| Crystal | System | Method | Remark | Segregation energy at the most favorable segregation site, referenced to the lowest-energy bulk Cu site (negative means segregation is favorable) [eV] |
|---|---|---|---|---|
| S at the (221)[1-10] Σ9 STGB of fcc Cu | solute coverage of 1.3 nm⁻² | RPBE | the same calculation in r2SCAN missed its lab check | -0.60 |